Computed values

crystal, symmetry, case, method, remark, "E_f − E_f,min for Ag sites, Ru-rich limit bounded by zero native defect formation energy [eV]", "E_f − E_f,min for Ag sites, Al-rich limit bounded by zero native defect formation energy [eV]", "E_f − E_f,min for Ag sites at mid-range chemical potentials [eV]"
RuAl, Pm-3m, Ag on Ru's site, RPBE, not checked against measurements, 0.00, 0.00, 0.00